Simulation summary

formula	space group	experiment	theory	result
B4 Nb3 W1	Amm2, no. 38	-	r²SCAN	theoretical density 9.46 g cm⁻³; energy relative to competing phases -6 meV atom⁻¹; atomisation energy per atom 7.23 eV/atom; DOS(EF) 0.29 per eV per atom
Hg1 In1 Na2	F4̄3m, no. 216	-	r²SCAN+rVV10	theoretical density 6.47 g cm⁻³; energy relative to competing phases 15 meV atom⁻¹; atomisation energy per atom 1.65 eV/atom; DOS(EF) 0.32 per eV per atom
Cs18 O4 Te3	P2₁/m, no. 11	-	r²SCAN+rVV10	theoretical density 3.83 g cm⁻³; atomisation energy per atom 2.37 eV/atom; DOS(EF) 0.095 per eV per atom
Er6 Ge2 S14 Si1	P3, no. 143	-	r²SCAN	theoretical density 5.65 g cm⁻³
Ba1 Cs2 O4 Si1	P2₁3, no. 198	-	r²SCAN	theoretical density 5.16 g cm⁻³; energy relative to competing phases 39 meV atom⁻¹; atomisation energy per atom 5.03 eV/atom
AgPO3	P21/c	-	r²SCAN	theoretical density 4.69 g cm⁻³; energy relative to competing phases 16 meV atom⁻¹; atomisation energy per atom 4.65 eV/atom
Br1 La1 Te1	Pnma, no. 62	-	r²SCAN+rVV10	theoretical density 5.34 g cm⁻³; energy relative to competing phases 62 meV atom⁻¹; atomisation energy per atom 4.76 eV/atom
ScTa28Sb4Se4	P-42m	-	r²SCAN	theoretical density 13.39 g cm⁻³; energy relative to competing phases 102 meV atom⁻¹; atomisation energy per atom 6.92 eV/atom; DOS(EF) 0.62 per eV per atom
Ce2Ho3Pa3O16	Im-3m	-	HSE06	theoretical density 9.33 g cm⁻³; energy relative to competing phases 12 meV atom⁻¹
Ba3PbO	Imma	-	r²SCAN+rVV10	theoretical density 6.50 g cm⁻³; energy relative to competing phases -67 meV atom⁻¹; atomisation energy per atom 4.17 eV/atom; DOS(EF) 0.02 per eV per atom
NaSrSiTe	P-4	-	r²SCAN+rVV10	theoretical density 3.44 g cm⁻³; energy relative to competing phases 173 meV atom⁻¹; atomisation energy per atom 3.51 eV/atom
Co2 Mn1 Nb1	P4/mmm, no. 123	-	r²SCAN	theoretical density 8.28 g cm⁻³; energy relative to competing phases 54 meV atom⁻¹; atomisation energy per atom 4.93 eV/atom; DOS(EF) 0.53 per eV per atom
Ba3AlO5	I4/mcm	-	r²SCAN	theoretical density 5.65 g cm⁻³; energy relative to competing phases 55 meV atom⁻¹; atomisation energy per atom 5.50 eV/atom; DOS(EF) 0.51 per eV per atom
Ir2 Ti1 Zn1	Fm3̄m, no. 225	-	r²SCAN	theoretical density 14.70 g cm⁻³; energy relative to competing phases -114 meV atom⁻¹; atomisation energy per atom 5.90 eV/atom; DOS(EF) 0.08 per eV per atom
P1 Ta3	I4̄2m, no. 121	P1 Ta3 (P42/n): density 14.746 g/cm³ (X-ray)	r²SCAN+rVV10	theoretical density 14.75 g cm⁻³; energy relative to competing phases 40 meV atom⁻¹; atomisation energy per atom 7.79 eV/atom; DOS(EF) 0.59 per eV per atom
Al2 Cu7 O10	C2/m, no. 12	-	PBEsol	theoretical density 5.61 g cm⁻³; energy relative to competing phases 57 meV atom⁻¹; DOS(EF) 0.42 per eV per atom